{"compound": "α-quartz SiO2", "space_group": "P3221", "system": "C on Si's site next to interstitial H, net spin 0 μB at charge +1 and 1 μB at charge 0, in a metastable form at charge 0", "method": "HSE", "remark": "one charge is never the lowest (negative U); one vibration describes it poorly; such values missed their lab check", "dimensionless Huang–Rhys coupling constant S for the defect relaxing in charge state +1 from its charge 0 geometry": 39, "ħω_eff, charge state q = +1, along the +1/0 configuration coordinate [meV]": 67, "dimensionless Huang–Rhys coupling constant S for the defect relaxing in charge state 0 from its charge +1 geometry": 27, "ħω_eff, charge state q = 0, along the +1/0 configuration coordinate [meV]": 70, "0 K emission peak width (FWHM) for capture of a VBM hole by the 0 charge state [eV]": 0.81}